According to harmonic transition-state theory on RPBE//rev-vdW-DF2, the bond scission of adsorbed CH<sub>2</sub>CCHCH that gives CHCHCCH* and H* on ruthenium (10-15) has a log10 of the forward rate constant in s⁻¹ (200 °C) of 8.0, a log10 of the forward rate constant in s⁻¹ (300 °C) of 8.9, a log10 of the forward rate constant in s⁻¹ (400 °C) of 9.5 and a log10 of the backward rate constant in s⁻¹ (300 °C, per site at unit coverages) of 5.8.
At the harmonic transition-state theory on RPBE//rev-vdW-DF2 level, the bond scission of adsorbed MoOCl<sub>2</sub> that gives MoCl<sub>2</sub>* and O* on molybdenum (111) shows a log10 of the forward rate constant in s⁻¹ (200 °C) of 9.6, a log10 of the forward rate constant in s⁻¹ (300 °C) of 10.3, a log10 of the forward rate constant in s⁻¹ (400 °C) of 10.7 and a log10 of the backward rate constant in s⁻¹ (300 °C, per site at unit coverages) of 10.6.
According to harmonic transition-state theory on rev-vdW-DF2, CH<sub>3</sub>C(C)O(ads) → CH<sub>3</sub>CO(ads) + C(ads) on Ir(111) (remark: this method missed its lab check on barriers) has a log10 of the forward rate constant in s⁻¹ (200 °C) of 5.1, a log10 of the forward rate constant in s⁻¹ (300 °C) of 6.2, a log10 of the forward rate constant in s⁻¹ (400 °C) of 7.0 and a log10 of the backward rate constant in s⁻¹ (300 °C, per site at unit coverages) of 5.4.
At the harmonic transition-state theory on RPBE//rev-vdW-DF2 level, CHCCHCHC* dissociation to CCHCHC* + CH* on NbSi<sub>2</sub>(10-12)-Si (remark: the saddle has no imaginary mode on a rigid slab; the barrier may be too low, as DFT didn't follow the whole path) shows a log10 of the forward rate constant in s⁻¹ (200 °C) of -2.5, a log10 of the forward rate constant in s⁻¹ (300 °C) of 0.2, a log10 of the forward rate constant in s⁻¹ (400 °C) of 2.1 and a log10 of the backward rate constant in s⁻¹ (300 °C, per site at unit coverages) of -2.4.
According to harmonic transition-state theory on optB88-vdW//rev-vdW-DF2, the reaction RhCp(CO)2* → Rh(cyclo[CCHCHCHCH])(CO)2* + H* on Rh(111) precovered with 5.7 CO per nm² (periodic surface cell of 1.57 square nanometres) (remark: the same calculation in rev-vdW-DF2 missed its lab check on clean surfaces' barriers; the barrier may be too high, as the path starts above the reactants' lowest state) has a log10 of the forward rate constant in s⁻¹ (200 °C) of 3.9, a log10 of the forward rate constant in s⁻¹ (300 °C) of 5.4, a log10 of the forward rate constant in s⁻¹ (400 °C) of 6.5, a log10 of the backward rate constant in s⁻¹ (300 °C, per site at unit coverages) of 2.2 and a log10 of the reaction probability per collision from the gas (300 °C, if the layer doesn't block it) of 0.0.
According to harmonic transition-state theory on r2SCAN+rVV10//rev-vdW-DF2, the reaction NiF* → Ni* + F* on Si-terminated NiSi2(111) (remark: the same calculation in rev-vdW-DF2 missed its lab check on barriers; the saddle is mainly another motion than the bond's breaking) has a log10 of the forward rate constant in s⁻¹ (200 °C) of 11.9, a log10 of the forward rate constant in s⁻¹ (300 °C) of 11.9, a log10 of the forward rate constant in s⁻¹ (400 °C) of 11.9 and a log10 of the backward rate constant in s⁻¹ (300 °C, per site at unit coverages) of -2.5.
According to harmonic transition-state theory on rev-vdW-DF2, AlH(N(CH<sub>3</sub>)<sub>3</sub>)* → AlH* + N(CH<sub>3</sub>)<sub>3</sub>* on Al/Co-terminated CoAl(110) (remark: this method missed its lab check on barriers; further bonds break past the saddle) has a log10 of the forward rate constant in s⁻¹ (200 °C) of 2.3, a log10 of the forward rate constant in s⁻¹ (300 °C) of 4.4, a log10 of the forward rate constant in s⁻¹ (400 °C) of 6.0 and a log10 of the backward rate constant in s⁻¹ (300 °C, per site at unit coverages) of 8.9.
At the harmonic transition-state theory on rev-vdW-DF2 level, the reaction PtI* → Pt* + I* on Si-terminated PtSi(011) (axes b < a < c) (remark: this method missed its lab check on barriers) shows a log10 of the forward rate constant in s⁻¹ (200 °C) of 9.9, a log10 of the forward rate constant in s⁻¹ (300 °C) of 10.3, a log10 of the forward rate constant in s⁻¹ (400 °C) of 10.6 and a log10 of the backward rate constant in s⁻¹ (300 °C, per site at unit coverages) of 11.8.